Calculated properties

We ran r2SCAN+rVV10 on the SrF2(111)/graphene interface (remark: this method missed its lab check) and found that its static permittivity of the film's bulk crystal along the normal is 6.49 and its electronic permittivity of the film's bulk crystal along the normal is 2.18.
When a film of BaHfN2(001) on Mg2Sn(111) is calculated with r2SCAN+rVV10 with HSE06 band edges, the valence offset (film less substrate) is -1.72 eV and the conduction offset (film less substrate) is 0.38 eV.
When a-ZrO2 with a RuTa metal gate is calculated with r²SCAN (remark: a learned potential made the glass; this method failed a lab check: effective work function on HfO₂), the effective work function is 4.119 eV.
When an In0.5Al0.0625Ga0.4375P/In0.5Al0.4375Ga0.0625P heterostructure grown on GaAs(110) is calculated with HSE06 + SOC, the hole barrier from the first layer into the second is 0.187 eV and the calculated first layer's gap is 2.014 eV.
We ran r2SCAN+rVV10 with HSE06 band edges on a film of La2SiO5(010) on RbSmS2(10-14) (remark: 4f levels left out) and found that its valence offset (film less substrate) is -2.09 eV and its conduction offset (film less substrate) is 1.06 eV.
We ran r2SCAN+rVV10 with HSE06 band edges on a film of La2Hf2O7(110) on cubic C(110) and found that its valence offset (film less substrate) is -1.48 eV and its conduction offset (film less substrate) is -0.88 eV.
When crystalline AlNi on amorphous Al2O3 is calculated with r2SCAN with HSE06 band edges (remark: a learned potential made the glass; doubtful), the hole barrier is 4.092 eV.
We ran HSE06 with r2SCAN's spin-orbit shift on a MoSSe/PtSeS van der Waals heterostructure and found that its calculated lower sheet's gap is 2.111 eV and its calculated upper sheet's gap is 1.938 eV.
We ran r²SCAN on Na on AlN(0001) and found that its interface energy is 1.66 J/m².
We ran HSE on C substituting for Si at the type-B CoSi2(111)/Si(111) interface (2D concentration of 1.95×10¹⁴ atoms per cm²) (remark: another sort of site lies lower; a nearly equal site gives another shift; a lone dopant may differ; an idealized interface; the same calculation in r2SCAN failed its lab check) and found that its electron barrier is 0.63 eV and its hole barrier is 0.53 eV.
When the YSe/c-BN(110) metal-semiconductor junction is calculated with r2SCAN with HSE06 band edges (remark: this method failed its lab check), the electron barrier is 2.08 eV and the hole barrier is 3.70 eV.
We ran r²SCAN on As replacing Si at the interface between Si(110) and SiO2, graded interface structure (2D concentration of 0.8×10¹⁴ atoms per cm²) (remark: another sort of site lies lower; a nearly equal site gives another shift; an idealized interface; this method failed its lab check) and found that its segregation energy (from the interior of Si) is 0.01 eV.
When the YOF(0001)/hexagonal Co(0001) interface is calculated with r2SCAN+rVV10 (remark: this method missed its lab check), the electronic permittivity of the film along the normal is 3.11.
We ran HSE on F-43m InP(110) on F-43m GaAs(110) and found that its valence offset (film less substrate) is -0.32 eV.
We ran r2SCAN+rVV10 on the LiGa(111)/BaMg2Bi2(0001) interface and found that its shortest distance across is 2.72 Å and its interface dipole is -0.32 eV.
We ran r2SCAN+rVV10 with HSE06 band edges on Pm-3m MgAu(100) on Pnma BaBr2(100) (remark: this method failed a lab check: a barrier's change between two metals on one substrate) and found that its electron barrier is 2.21 eV and its hole barrier is 2.99 eV.
When the W2B/SiGe(110) metal-semiconductor junction is calculated with r2SCAN with HSE06 band edges (remark: this method failed its lab check), the electron barrier is 0.63 eV and the hole barrier is 0.41 eV.
We ran r2SCAN+rVV10 with HSE06 band edges on a NbIr(110) contact to HfSe3(001) (remark: this method failed a lab check: a barrier's change between two metals on one substrate) and found that its electron barrier is 0.00 eV and its hole barrier is 0.83 eV.
We ran a dielectric-dependent hybrid + SOC on a SrZr0.5Sn0.5O3/KTaO3 heterostructure grown on SrZr0.5Sn0.5O3(001) (remark: this method failed a lab check: barrier for electrons) and found that its electron barrier from the first layer into the second is -2.446 eV.
We ran r2SCAN+rVV10 on the hexagonal C(0001)/Sr2Si(001) interface and found that its shortest distance across is 2.96 Å and its interface dipole is 1.60 eV.
When the NiS(10-11)/BaS3(001) interface is calculated with r2SCAN+rVV10 (remark: this method failed a lab check: work of separation), the work of separation is 0.69 J/m².
When a-ZrO2 with a crystalline W3ZrC4 metal gate, interfacial oxygen 7 nm⁻² is calculated with r²SCAN (remark: a learned potential made the glass), the work function of the parted electrode is 4.955 eV.
We ran r2SCAN+rVV10 with HSE06 band edges on Fm-3m LaP(100) on F-43m TiCoSb(100) and found that its valence offset (film less substrate) is 0.34 eV and its conduction offset (film less substrate) is -0.98 eV.
When the ZrVSi/α-Ga2O3(0001) metal-semiconductor junction is calculated with r²SCAN, the interface energy is -2.96 J/m².